DFT results

Y3LiAl3Ge2 (yttrium lithium aluminum germanide) (#189) was studied in PET-MAD-S 1.6 (machine-learned potential), where its isotropic shear modulus μ (Hill approximation) equals 49.91 GPa, its Hill Young's modulus EH equals 120.6 GPa, its elastic constant C11 equals 120.2 GPa, its elastic constant C12 equals 35.20 GPa, its elastic constant C13 equals 48.00 GPa and its elastic constant C33 equals 117.7 GPa.